Simulation summary

* Ni in place of one Rh atom 2.3 Å below the Al/Rh-terminated RhAl(110) surface: rev-vdW-DF2 Ni height above the topmost atoms of the clean surface -2.27 Å, off-center displacement of Ni 0.01 Å, Ni–Al NN distance 2.52 Å, Ni–Rh NN distance 2.92 Å, partial charge on Ni from Bader analysis -0.92 e, maximum host-atom displacement 0.04 Å
* Ni substituting for one Mo atom 0.7 Å beneath the stepped Mo(321) surface: rev-vdW-DF2 Ni height above the topmost atoms of the clean surface -0.95 Å, off-center displacement of Ni 0.20 Å, Ni–Mo NN distance 2.46 Å, partial charge on Ni from Bader analysis -0.48 e, maximum host-atom displacement 0.07 Å